First-principles data

Calculations on bis(tert-butylimido)bis(dimethylamido)molybdenum adsorbed on a full inhibitor layer of butanethiol (bound by BuSH → C4H9S* + ½ H2; 5.9 per nm²), less one molecule per cell, on pristine Mo(110) (1.54 nm² cell) with transition-state theory on r2SCAN+rVV10 (remark: not checked against measurements; its electronic state is in doubt; with estimated vibrations) yield a decadic logarithm of the molecular desorption rate constant in s⁻¹ at 150 °C of 12.6. Calculations on tetrakis(tert-butoxo)hafnium adsorbed on a full inhibitor layer of butanal (bound by butanal → C4H7O* + ½ H2; 3.8 per nm²) on pristine Ru(0001) (1.57 nm² cell) with transition-state theory on rev-vdW-DF2//r2SCAN+rVV10 (remark: not checked against measurements; with estimated vibrations) yield a decadic logarithm of the molecular desorption rate constant in s⁻¹ at 150 °C of 11.3. Calculations on MoO2Cl2 adsorbed on a full inhibitor layer of aniline (bound by aniline + OH* → C6H6N* + H2O; 3.4 per nm²) on amorphous SiO2 surface bearing 4.1 OH groups per nm² (1.45 nm² cell) with transition-state theory on rev-vdW-DF2//r2SCAN+rVV10 (remark: not checked against measurements; one patch of a glass that a learned potential made; the slab has a lower form; with estimated vibrations) yield a decadic logarithm of the molecular desorption rate constant in s⁻¹ at 250 °C of 13.0. Calculations on tetrakis(tert-butoxo)hafnium adsorbed on a full inhibitor layer of trimethoxy(propyl)silane (bound by Si(nPr)(OMe)3 + H* → SiC5H13O2* + CH4O; 2.5 per nm²) on amorphous HfO2 surface bearing 6.7 OH groups per nm² (1.19 nm² cell) with transition-state theory on optB88-vdW//r2SCAN+rVV10 (remark: not checked against measurements; crowded by its periodic images; one patch of a glass that a learned potential made; with estimated vibrations) yield a decadic logarithm of the molecular desorption rate constant in s⁻¹ at 150 °C of 6.9, a decadic logarithm of the molecular desorption rate constant in s⁻¹ at 250 °C of 9.6 and a decadic logarithm of the molecular desorption rate constant in s⁻¹ at 350 °C of 11.4.